harmonic transition-state theory on rev-vdW-DF2 gives CH2CH(O)CHCH* → CH2CH(O)CHC* + H* on Ir(111) (remark: this method missed its lab check on barriers) a log10 of the forward rate constant in s⁻¹ (200 °C) of 12.3, a log10 of the forward rate constant in s⁻¹ (300 °C) of 12.4, a log10 of the forward rate constant in s⁻¹ (400 °C) of 12.5 and a log10 of the backward rate constant in s⁻¹ (300 °C, per site at unit coverages) of 8.3.
r2SCAN predicts that an O atom (bonded to 2 Ga and 1 Zn; 2.66 Å from the defect) at interstitial H (charge -1; as H on metal; nearest metals Ga at 1.5 Å, Zn at 1.7 Å, Ga at 2.9 Å, Ga at 3.3 Å and Ga at 3.4 Å) in amorphous In-Ga-Zn oxide (In:Ga:Zn = 1:4:1) (remark: not checked against measurements; a learned potential made the glass; usually not the lowest form at this charge; without the cell's charged background, about 0.2 eV higher per unit of positive charge; with the core hole its sign may differ) has an initial-state O 1s binding-energy shift (relative to its element's mean in the defect-free film) of -0.02 eV and an initial-state O 1s binding-energy shift (relative to the same atom without the defect) of -0.19 eV.
harmonic transition-state theory on optB88-vdW//rev-vdW-DF2 predicts that the reaction SiH* → H* + Si* on Mo(110) (remark: the same calculation in rev-vdW-DF2 missed its lab check on barriers) has a log10 of the forward rate constant in s⁻¹ (200 °C) of 9.8, a log10 of the forward rate constant in s⁻¹ (300 °C) of 10.4, a log10 of the forward rate constant in s⁻¹ (400 °C) of 10.8 and a log10 of the backward rate constant in s⁻¹ (300 °C, per site at unit coverages) of 7.5.
HSE06 gives B on Si's site next to O on C's site in 4H-SiC (space group P63mc) (4H polytype, charge 0, spin 1/2, on the hexagonal site of C and the quasi-cubic site of Si, about Cs symmetry, nucleus: Si with 4 C at 1.88 to 1.90 Å, 3.06 Å from the atom with the most spin, mean of 2 alike) (remark: the isotropic part lacks core polarization) an isotropic ²⁹Si hyperfine coupling a of -38.3 MHz and an axial ²⁹Si hyperfine coupling b (A∥ = a + 2b) of -2.14 MHz.
r²SCAN+rVV10 gives a freestanding (100)-oriented ZrO2 thin film 6 cation layers thick, cut from the ferroelectric orthorhombic Pca2_1 phase (bulk polarization along c, pristine surfaces) (remark: not checked against measurements; the k-mesh can miss a band edge) an ionisation energy (mean of both faces) of 7.57 eV, an electron affinity (mean of both faces) of 3.57 eV and a calculated band gap (counting any surface states) of 4.0 eV.
r2SCAN gives SnO2 (P42/mnm) with S on 2.08% of the O sites (1.1×10²¹ cm⁻³) (periodic array of neutral dopants, at the undoped r2SCAN lattice, site symmetry m, no spin-orbit coupling) (remark: not checked against measurements; another form is close in energy, and other methods may prefer it) a dopant scattering potential for electrons (rms matrix element times cell volume, between states 0.65 Å⁻¹ apart and 1.50 eV from the band edge) of 19 eV Å³.
r2SCAN predicts that Co at the symmetric [1-210] tilt grain boundary with (10-13) boundary plane in hcp Ru (areal solute density 1/0.67 nm⁻²) (remark: this method missed its lab check) has a segregation energy from a substitutional site in bulk Ru (negative if bound) (most stable site) of -0.36 eV.
RPBE on rescaled r²SCAN geometries gives a substrate-free layer, 1.1 nm thick, parallel to the (111) plane of Rh (space group #225) (5 atomic planes, ordered array of 8 F adatoms per nm² on the upper surface, at 300 K, current flow in the [10-1] direction) (remark: not checked against measurements; for the clean film: functionals differ widely on its moments) a ratio to the clean film's ballistic conductance (along the same crystal direction) of 0.803.
PBE0-D3(BJ) on r²SCAN+rVV10 geometries predicts that one He atom in phosphosilicate glass with one P to eight Si (modelled as Si32P4O74) (at one cell's lowest site, centred 2.97 Å from the nearest atom of the undisturbed glass, closest contact He to O 2.98 Å) (remark: not checked against measurements; the glass is a bond-switching model) has a solution energy (from the free gas, negative if bound) of -0.04 eV.
HSE06 on r²SCAN geometries predicts that an O atom (bonded to 1 In, 1 Ga and 1 Zn at 1.86 to 2.29 Å) in amorphous phase of In-Ga-Zn-O with 2:1:1 cation stoichiometry (pristine, quenched model 7) (remark: such values missed their lab check; a learned potential made the glass) has a quadrupole coupling C_Q of ¹⁷O of 5.06 MHz.
PBE0-D3(BJ)//ωB97X-D3(BJ) predicts that the gas-phase dissociation ReO3 → ReO2 + O (remark: not checked against measurements) has a bond dissociation energy at 0 K of 6.38 eV.
r²SCAN-D4//ωB97X-D3(BJ) predicts that the gas-phase ion-pair formation e⁻ + WEtF5 → WF5⁻ + C2H5⁺ + e⁻ (remark: not checked against measurements) has a thermochemical threshold energy at 0 K of 8.22 eV.